Q: What does PBE0-D3(BJ)//ωB97X-D3(BJ) give for gaseous Mo(O2CH) (name: (formato)molybdenum) (remark: not checked against measurements)?
A: The IP_vert is 7.59 eV, the IP_ad is 6.78 eV and the vertical first electron affinity is 0.75 eV.

Q: What does ωB97M-V//ωB97X-D3(BJ) give for gaseous FSO3H (name: fluorosulfonic acid)?
A: The IP_vert is 12.87 eV and the IP_ad is 12.08 eV.

Q: What does r²SCAN-D4//ωB97X-D3(BJ) give for gaseous Y(SiH3)3 (name: tris(silyl)yttrium) (remark: not checked against measurements)?
A: The IP_vert is 8.00 eV, the adiabatic IP (cation undergoes rearrangement) is 6.24 eV, the vertical first electron affinity is 1.66 eV, the adiabatic electron affinity is 1.85 eV and the anion vertical detachment energy is 1.90 eV.

Q: What does CCSD(T)//ωB97X-D3(BJ) give for gaseous InH2(AsH3) (name: (arsine)dihydridoindium) (remark: not checked against measurements)?
A: The IP_vert is 6.70 eV, the IP_ad is 5.89 eV, the vertical first electron affinity is 0.78 eV, the adiabatic electron affinity is 1.36 eV and the anion vertical detachment energy is 1.84 eV.

Task: estimate the B2GP-PLYP-D3(BJ)//ωB97X-D3(BJ) result for gaseous SnOI (name: iodooxotin) (remark: not checked against measurements).
Answer: IP_vert 9.47 eV, adiabatic IP (cation undergoes rearrangement) 7.47 eV and adiabatic electron affinity 3.52 eV

Task: estimate the r²SCAN-D4//ωB97X-D3(BJ) result for gaseous [InH3]2 (name: indium trihydride dimer) (remark: not checked against measurements).
Answer: IP_vert 9.97 eV, IP_ad (cation is a complex of weakly interacting fragments) 7.79 eV, AEA (anion rearranges) 1.03 eV and anion VDE (rearranged anion structure) 3.11 eV

Q: What does CCSD(T)//ωB97X-D3(BJ) give for gaseous AsH2(OiPr) (name: isopropoxyarsine) (remark: not checked against measurements)?
A: The IP_vert is 10.04 eV.

Q: What does PBE0-D3(BJ)//ωB97X-D3(BJ) give for gaseous CHF2CH2 (name: 2,2-difluoroethyl radical) (remark: not checked against measurements)?
A: The IP_vert is 10.34 eV, the adiabatic IP (cation undergoes rearrangement) is 7.55 eV, the vertical first electron affinity is 0.63 eV, the adiabatic electron affinity (anion is a weakly bound complex of fragments) is 1.70 eV and the anion vertical detachment energy (anion consists of loosely bound fragments) is 4.07 eV.

Q: What does r²SCAN-D4//ωB97X-D3(BJ) give for gaseous SiH(OMe)3 (name: trimethoxysilane) (remark: not checked against measurements)?
A: The IP_vert is 9.66 eV and the IP_ad is 9.23 eV.

Q: What does B2GP-PLYP-D3(BJ)//ωB97X-D3(BJ) give for gaseous Hf(MeCp)2(OMe) (name: methoxobis(methylcyclopentadienyl)hafnium) (remark: not checked against measurements)?
A: The IP_vert is 5.28 eV and the IP_ad is 5.22 eV.

Task: estimate the ωB97M-V//ωB97X-D3(BJ) result for gaseous InI3 (name: indium triiodide) (remark: not checked against measurements).
Answer: IP_vert 9.63 eV, IP_ad 9.25 eV and adiabatic electron affinity 2.45 eV

Task: estimate the CCSD(T)//ωB97X-D3(BJ) result for gaseous SeCl2 (name: selenium dichloride) (remark: not checked against measurements).
Answer: IP_vert 9.35 eV, IP_ad 9.29 eV, vertical first electron affinity 0.64 eV and anion vertical detachment energy 3.74 eV

Q: What does CCSD(T)//ωB97X-D3(BJ) give for gaseous SnH2(tBu) (name: (tert-butyl)dihydridotin) (remark: not checked against measurements)?
A: The IP_vert is 7.57 eV, the IP_ad is 6.88 eV, the vertical first electron affinity is 1.29 eV, the adiabatic electron affinity is 1.89 eV and the anion vertical detachment energy is 2.27 eV.

Task: estimate the B2GP-PLYP-D3(BJ)//ωB97X-D3(BJ) result for gaseous SnEt2Cl (name: chlorodiethyltin) (remark: not checked against measurements).
Answer: IP_vert 7.61 eV, IP_ad 6.72 eV, vertical first electron affinity 1.62 eV, adiabatic electron affinity 2.28 eV and anion vertical detachment energy 2.68 eV

Task: estimate the ωB97M-V//ωB97X-D3(BJ) result for gaseous Ir(iPr-amd)(CO)2 (name: dicarbonyl(N,N'-diisopropylacetamidinato)iridium) (remark: not checked against measurements).
Answer: IP_vert 7.41 eV, IP_ad 7.13 eV, adiabatic electron affinity 0.10 eV and anion vertical detachment energy 0.86 eV

Q: What does ωB97M-V//ωB97X-D3(BJ) give for gaseous RhF2(OH) (name: difluoro(hydroxo)rhodium) (remark: not checked against measurements)?
A: The IP_vert is 11.01 eV, the vertical first electron affinity is 2.63 eV, the adiabatic electron affinity is 3.24 eV and the anion vertical detachment energy is 3.65 eV.